DFT results

crystal, case, functional, remark, core-level W 4f binding-energy shift (relative to the same atom without the defect) [eV]
amorphous HfO2 layer between (110)-oriented tungsten electrodes with an additional 6.2 oxygen atoms per square nanometre, W atom (bonded to 3 O at 2.06 to 2.26 Å and 5 W at 2.69 to 3.20 Å; bonded to the added O; in the electrode's outer plane) at interstitial O (1.4 Å outside the electrode's outer plane) in a stack, LAK ΔSCF on r2SCAN geometries, "atoms' shifts narrowly missed their lab check; one small model of the interface; the stack has a lower, rebuilt form", 0.37